Simulation summary

| Crystal | Symmetry | Case | experiment | Method | Remark | Result |
|---|---|---|---|---|---|---|
| BaSr2Au3O6 | C2/m | - | - | SevenNet-0 (machine-learned potential) | - | enthalpy of formation -1.48 eV/atom |
| hexagonal InTi2C | #194 | -2.25% uniaxial strain along [0001], other dimensions held | - | PET-OMat-S (machine-learned potential) | - | lowest Γ-point phonon frequency excluding acoustic modes (imaginary reported as negative) 68.99 cm-1 |
| rhombohedral InYAgNaI6 | #146 | - | - | DFT-PBEsol | - | enthalpy of formation -1.09 eV/atom |
| Sc3Ga | Pm-3m | - | - | TPSS | - | enthalpy of formation -0.33 eV/atom |
| tetragonal AlZn2Nb | #123 | - | - | DFT-r2SCAN | - | lattice parameter a 3.889 Å; length of lattice vector c 3.972 Å; theoretical density 6.926 g/cm^3; ⟨dNN⟩ 2.750 Å |
| rhombohedral SrCO3 | #160 | +0.75% uniaxial strain along [0001] | - | DFT-PBEsol | - | energy relative to the unstrained structure 0.041 meV per atom; stress along the uniaxial loading direction (positive for tension) 0.322 GPa |
| tetragonal AgPrO | #129 | - | - | MACE-MPA-0 (machine-learned potential) | - | average volume per atom 20.9 Å³ per atom |
| tetragonal GaCu3Ti2 | #123 | on the lattice of Ti2Ru3Ga | - | revTPSS | - | net spin moment 0.20 μB/atom |
| trigonal SnInS3 | #162 | - | - | evGW@r²SCAN | - | computed direct band gap 2.142 eV |
| hexagonal TlYSe2 | #194 | -1% biaxial strain in the (0001) plane | - | DD-PBE0 | - | computed bandgap 1.90 eV |
| trigonal Al3B3As4Sb2 | #156 | +0.75% biaxial strain in the (0001) plane | - | DFT-HSE06 | - | computed bandgap 0.00 eV |
| In2PAs | R-3m | - | - | N12-SX | - | computed bandgap 0.95 eV |
| rhombohedral SnMgNa2Br6 | #146 | - | - | r²SCAN+SOC | - | computed bandgap 3.37 eV |
| hexagonal Sn2Rh3Ca | #183 | - | - | DFT-PBEsol | - | C44 69.03 GPa; unscreened plasma energy averaged over polarisation directions 5.156 eV; Drude ħω_p (ab-plane component) 3.186 eV; c-axis unscreened plasma energy 7.710 eV; ⟨ρλ⟩ (orientational average) 11.90 10⁻¹⁶ Ω m²; basal-plane ρλ 26.44 10⁻¹⁶ Ω m² |
| ScLaSi2 | Amm2 | - | - | DFT-HSE06 | - | computed bandgap 0.00 eV |
| alpha-Ge | - | - | highest zone-centre phonon 301 cm⁻¹ (diamond type, Raman scattering) | PET-OMAD-S (machine-learned potential) | without LO-TO splitting | maximum zone-center phonon frequency (no LO-TO splitting) 284 cm-1 |
| monoclinic SbAsP2 | #8 | - | - | rVV10 | - | enthalpy of formation 0.12 eV/atom |
| tetragonal Sc4In2YLaTe4 | #107 | - | - | r²SCAN+rVV10 | - | electronic DOS in a window of about ±0.4 eV centered on the Fermi energy 0.843 states/eV per atom |
| BaCa2P2 | P-3m1 | - | - | r²SCANh | - | computed direct band gap 2.354 eV |
| orthorhombic ordered In0.25Ga0.5Al0.25Sb | #38 | -3% biaxial strain in the (100) plane | - | DFT (LDA) | doubtful: the gap is so narrow that the bands may be crossed or inverted | computed bandgap 0.11 eV |
| trigonal Al2BP3 | #156 | +3% uniaxial strain along [0001] | - | PET-OMat-S (machine-learned potential) | - | average volume per atom 18.1 Å³ per atom |
| monoclinic HgAg2GeS2Te2 | #5 | -1.5% uniaxial strain along [010] | - | optB86b-vdW | doubtful: the gap is so narrow that the bands may be crossed or inverted | computed direct band gap 0.137 eV |
| hexagonal Ga2Sc | #191 | - | - | PET-OMAD-S (machine-learned potential) | without LO-TO splitting | maximum zone-center phonon frequency (no LO-TO splitting) 249 cm-1 |
| monoclinic ScSb2Se2S2Br | #12 | - | - | SevenNet-l3i5 (machine-learned potential) | - | incompressibility 22 GPa |